a single Au adatom at an A step (with a square microfacet) of Ag(111) was studied in transition-state theory on r2SCAN+rVV10 (remark: this method missed its lab check on barriers; the prefactor is assumed, and may be tenfold off), where its step-down rate per path via exchange with a step-edge atom at 25 °C equals 5e+08 s⁻¹, its step-down rate per path via exchange with a step-edge atom at 100 °C equals 2.4e+09 s⁻¹, its step-down rate per path via exchange with a step-edge atom at 250 °C equals 1.4e+10 s⁻¹ and its step-down rate per path via exchange with a step-edge atom at 400 °C equals 3.7e+10 s⁻¹. CH4 adsorbed on amorphous Si3N4 with 4.3 F and 4.3 NH per nm² (coverage 0.86 per nm², intact) was studied in HSE06-D3//r2SCAN+rVV10 (remark: not checked against measurements; one small patch, and a learned potential made the glass; the surface is metastable, as it has a lower form), where its electronic adsorption energy ΔE_ads, exothermic negative equals -0.25 eV. A Ga atom (neighbours O at 1.83, 1.85 and 1.85 Å; H at 1.58 Å; nearest metal Zn at 2.95 Å; 1.58 Å from the defect) at interstitial H (charge -1; as H on metal; nearest metals Ga at 1.6 Å, Ga at 2.0 Å, Ga at 2.9 Å, In at 3.0 Å and Zn at 3.3 Å) in amorphous In-Ga-Zn-O (In:Ga:Zn = 1:3:6) was studied in HSE06 on r2SCAN geometries (remark: such values missed their lab check; a learned potential made the glass; usually not the lowest form at this charge), where its nuclear quadrupole coupling constant C_Q of ⁷¹Ga equals -13.2 MHz and its η (EFG) equals 0.82. Within optB88-vdW//rev-vdW-DF2, the decomposition of adsorbed Al(N(CH₃)₂)Cl₂ to surface-bound Al(N(CH₃)₂)Cl and one Cl adatom on the Al-terminated (100) surface of NiAl (remark: this method puts whole depositions too far uphill) is found to have a surface reaction energy ΔE, each adsorbate in its own cell of -0.10 eV. Within HISS, the Be_Ga–F_N pair in wurtzite gallium nitride in P6₃mc (μ_tot(q = 0) = 1 μB, μ_tot(q = -1) = 0 μB) (remark: one charge is never the lowest (negative U); such barriers missed their lab check, and real ones can be far lower) is found to have a classical barrier for electron capture at charge state 0 (configuration-coordinate diagram) of 0.02 eV, a Marcus electron-capture barrier, q = 0 of 0.02 eV and a Marcus activation energy for hole capture by the defect in charge state -1 of 0.76 eV. Within TASK on r2SCAN+rVV10 geometries, a wurtzite Al₀.₈₆Sc₀.₁₄N(0001) capacitor with short-circuited Rh(111) electrodes (single-domain ordered-alloy slab with 8 cation planes, minority cations forming zigzag chains, fcc rhodium strained to fit the slab, atomically abrupt interfaces) (remark: the same calculation in HSE06 missed its lab check) is found to have a Φ_n (P pointing away from the interface) of 2.67 eV, an electron Schottky barrier height with polarization pointing toward the interface of 2.76 eV, a hole barrier height for polarization directed away from the interface of 1.86 eV and a p-type SBH (polarization into the interface) of 1.77 eV. Within r2SCAN+rVV10//rev-vdW-DF2, the reaction MoO2(CH3C(O)CHC(CH2)O)(acac)* → MoO2(acac)* + CH3C(O)CHC(CH2)O* on Mo(111) (acac: acetylacetonate) (remark: the same calculation in rev-vdW-DF2 missed its lab check) is found to have an activation barrier relative to the adsorbed reactant of 0.69 eV. A Zn atom (bonded to 4 O; 3.99 Å from the defect) at an O vacancy holding one H (charge -1; as H on metal; the missing O was bonded to 1 Ga and 3 Zn; nearest metals Zn at 1.6 Å, Zn at 2.2 Å, Zn at 2.2 Å, Ga at 2.3 Å and Zn at 3.3 Å) in amorphous GaZnO_x (Ga/Zn = 1/5) was studied in LAK on r2SCAN geometries (remark: such values missed their lab check; a learned potential made the glass; it may ionize in a larger cell; metals trap two of the electrons, and in HSE06 such forms are almost never as stable as charge +1), where its electric quadrupole interaction constant C_Q(⁶⁷Zn) equals -22.4 MHz. Within rev-vdW-DF2//r2SCAN+rVV10, the removal of one surface atom as AuI(g) on initially bare Au(100), after adsorbing 3.0 I per nm² (1.34 nm² cell) (remark: not checked against measurements; an upper bound) is found to have a removal energy at the easiest site found, with any ligands taken from the surface of 3.25 eV. Within PBE0-D3(BJ)/SMD//B3LYP-D4, the aqueous cleavage of the Si-O bond of Si(CH3)(OH)2-OSiH3 (a cluster model of a low-k organosilicate) by acetic acid (3 further explicit waters, etchant at 1 mol/L, associative path) (remark: this method missed its lab check; the change with temperature is unreliable) is found to have a decadic logarithm of the Eyring–Polanyi rate per bond in s⁻¹ at 80 °C with etchant at 1 mol dm⁻³ of -1.2. Within PBEsol + harmonic transition-state theory on rescaled r2SCAN geometries and vibrations, Ar migration by the interstitial mechanism in WC in P-6m2 (at rest Ar takes a site of C and pushes that atom out, in the fastest direction, nearly isotropic) (remark: not checked against measurements; the small cell strains the interstitial, raising its energy; the small cell strains the saddle, raising its energy; most of the impurity would be trapped at vacancies, so a measured diffusivity would be lower) is found to have a log10 of the diffusion coefficient in m²/s at 100 °C of -48.4, a log10 of the diffusion coefficient in m²/s at 400 °C of -29.6, a log10 of the diffusion coefficient in m²/s at 800 °C of -21.0, a diffusion activation energy Q (from the slope of the Arrhenius plot at 400 °C) of 3.11 eV and a base-10 logarithm of the Arrhenius prefactor for diffusion in m²/s at 400 °C of -6.4. the AlClF₂* → AlClF* + F* step on Al-terminated D0₂₃-ZrAl₃(110) was studied in rev-vdW-DF2, where its Al-F separation at the saddle point for the dissociating bond equals 3.15 Å, its abs(ν_imag) at the TS, rigid slab equals 76 cm⁻¹, its net adsorbate charge at the transition state from Bader analysis equals -1.58 e and its zero-point vibrational energy correction to the forward reaction barrier equals -0.02 eV. Within r2SCAN, O interstitial near the o-Hf₀.₅Zr₀.₅O₂(100)/a-Al₂O₃ interface (4.1 Å into the amorphous Al2O3 from interface 1, bonded to 3 Al at charge 0, bonded to 3 Al at charge -2, Fermi level at the VBM of orthorhombic Hf0.5Zr0.5O2, against O2 molecules) (remark: one site in one model; not checked against measurements) is found to have a formation energy for a defect charge of -2 of 3.67 eV. Within RPBE//rev-vdW-DF2, the reaction cyclo[C(CH3)(SiCl2)CHCHCHCH]* → (MeCp)* + SiCl2* on Sc/Si-terminated ScSi(010) (axes c < a < b) (remark: not checked against measurements) is found to have a surface reaction energy ΔE, each adsorbate in its own cell of -1.52 eV. The Sc_Ti–Sc_Ti pair in tetragonal strontium titanate in I4/mcm (charge state 0) was studied in r2SCAN, where its q_Bader(Sr) for one atom 4.9 Å from the defect center equals 1.61 e and its q_Bader(O) for one atom 5.1 Å from the defect center equals -0.76 e. An O atom (bonded to 3 Ga at 1.86 to 1.90 Å) in amorphous InGaO_x (In/Ga = 1/5) (defect-free, melt-quenched sample 6) was studied in HSE06 on r2SCAN geometries (remark: such values missed their lab check; a learned potential made the glass), where its ¹⁷O quadrupolar coupling constant C_Q equals 5.30 MHz.